DFT results

Calculations on a neutral As-on-Sn antisite defect in SnZnAsSb (R3m) (28-atom supercell, referenced to the pure elements) with r2SCAN yield a formation energy of 0.81 eV.
With LDA, we obtain for Mg replacing Ga in GaBP<sub>2</sub> (R3m) (sublattice concentration 1/7) a lattice constant a of 3.457 Å, a lattice constant c of 17.81 Å, a mean distance from the doped site to its 4 nearest neighbours of 2.347 Å and a change in volume per atom of 0.143 %.
Calculations on the (11-20) surface of Mg2Zn3S5 (R3m) (5.8 Å film) with PET-MAD-S 1.6 (machine-learned potential) yield a surface energy of 0.60 J/m2.
With HSE06@PBE, we obtain for the (0001) β-Si<sub>3</sub>N<sub>4</sub> surface (5.8 Å thick film) a theoretical band gap of 3.73 eV. Measurements on bulk Si3N4 (amorphous) find a band gap of 5.0 eV (approximate value).